Calculated properties

Q: What does r2SCAN give for monoclinic Pt2MgSi2 (C2/m, monoclinic)?
A: The E_f is -0.73 eV/atom.

Q: What does r2SCAN give for orthorhombic Ga9Pt2Ho3 (Immm, orthorhombic)?
A: The E_f is -0.76 eV/atom.

Q: What does r2SCAN give for orthorhombic Sn3Ti7O20 (Cmmm, orthorhombic)?
A: The E_f is -2.85 eV/atom.

Task: estimate the r2SCAN result for monoclinic HgTlSe (C2/m, monoclinic).
Answer: E_f -0.29 eV/atom

Q: What does r2SCAN+rVV10 give for tetragonal ZrLaKO4 (P4/nmm, tetragonal)?
A: The E_f is -3.37 eV/atom.

Q: What does HSE06+D3 give for Zr3Te2S4 (P3m1)?
A: The E_f is -1.50 eV/atom.

Task: estimate the r2SCAN result for tetragonal Re2Si (I4/mmm, tetragonal).
Answer: E_f -0.23 eV/atom

Q: What does r2SCAN give for tetragonal RhLa16Si11 (P-4, tetragonal)?
A: The E_f is -0.74 eV/atom.

Q: What does r2SCAN+rVV10 give for hexagonal GaV2N (P63/mmc, hexagonal)?
A: The E_f is -0.90 eV/atom.

Q: What does r2SCAN give for Sc(NH3)Cl3 (P-1)?
A: The E_f is -1.47 eV/atom.

Q: What does r2SCAN give for tetragonal RhSrSi (P4/nmm, tetragonal)?
A: The E_f is -0.85 eV/atom.

Task: estimate the r2SCAN+U result for triclinic V3Ti2Li4O10 (P-1, triclinic).
Answer: E_f -2.69 eV/atom

Task: estimate the r2SCAN result for cubic HfSe (Fm-3m, cubic).
Answer: E_f -0.80 eV/atom

Task: estimate the HSE06 result for cubic V4Mn3GdO12 (Im-3, cubic).
Answer: E_f -2.57 eV/atom

Q: What does HSE06+D3 give for tetragonal In2AgSbTe2 (I-4m2, tetragonal)?
A: The E_f is -0.23 eV/atom.

Task: estimate the r2SCAN result for rhombohedral Ni3Gd (R-3m, rhombohedral).
Answer: E_f -0.32 eV/atom

Q: What does r2SCAN give for cubic TlPd3 (Pm-3m, cubic)?
A: The E_f is -0.21 eV/atom.

Q: What does r2SCAN+rVV10 give for monoclinic WAs2 (C2/m, monoclinic) (non-spin-polarized)?
A: The E_f is -0.09 eV/atom.

Q: What does r2SCAN+U give for orthorhombic Ti2GdNaO6 (Pmn21, orthorhombic)?
A: The E_f is -3.30 eV/atom.

Q: What does r2SCAN give for CeTiGe (I4/mmm)?
A: The E_f is -0.72 eV/atom.

Q: What does r2SCAN give for orthorhombic GaNi3Li (Pnma, orthorhombic)?
A: The E_f is -0.19 eV/atom.

Task: estimate the HSE06 result for K2Zn4Mn2Si4O15 (Imm2).
Answer: E_f -2.31 eV/atom

Q: What does r2SCAN give for orthorhombic Ti4O (Pmmm, orthorhombic)?
A: The E_f is -1.22 eV/atom.

Q: What does r2SCAN give for C14 Be2Fe (P63/mmc, hexagonal)?
A: The E_f is -0.23 eV/atom.

Task: estimate the r2SCAN+rVV10 result for tetragonal Ca2Ba2As2O (I4/mmm, tetragonal).
Answer: E_f -2.00 eV/atom

Q: What does r2SCAN+U+rVV10 give for Cs2MnCl4 (I4/mmm)?
A: The E_f is -2.07 eV/atom.
Experimentally, Cs2MnCl4 (phase not stated) has a formation enthalpy of -333.8 kcal/mol (298 K, solution calorimetry).

Task: estimate the r2SCAN+rVV10 result for monoclinic HgCa2Se3 (C2/c, monoclinic).
Answer: E_f -1.55 eV/atom

Task: estimate the r2SCAN result for orthorhombic Ni2CoSc6 (Immm, orthorhombic).
Answer: E_f -0.26 eV/atom

Q: What does r2SCAN give for tetragonal NiY5S4 (I4/m, tetragonal)?
A: The E_f is -1.89 eV/atom.

Task: estimate the r2SCAN+rVV10 result for orthorhombic AlGa2N3 (Cmc21, orthorhombic).
Answer: E_f -1.03 eV/atom

Q: What does r2SCAN+rVV10 give for M-fergusonite NbTbO4?
A: The E_f is -3.54 eV/atom.

Q: What does r2SCAN give for tetragonal Li12K3RbSi4O16 (I4/m, tetragonal)?
A: The E_f is -2.49 eV/atom.